First-principles data

Calculations on PdCuNiSn (F-43m, #216) (at 5 GPa) with PBEsol yield a density of states N(E) averaged over approximately E_F ± 0.2 eV of 0.473 states/eV per atom and an average Fermi velocity of 7.353 10⁵ m/s.